DFT results

Compound	Case	Functional	Remark	Length of the reacting Ru–O bond in the transition-state structure [Å]	Length of the reacting O–Ti bond in the transition-state structure [Å]
bare TiN(100)	reaction RuO4 → RuO3* + O* at a full inhibitor layer of acetic acid (bound by AcOH → C2H3O2* + ½ H2; 5.6 per nm²), less one molecule per cell,, 1.78 nm² cell	r2SCAN+rVV10	an unconfirmed saddle; its electronic state is in doubt	2.50	1.66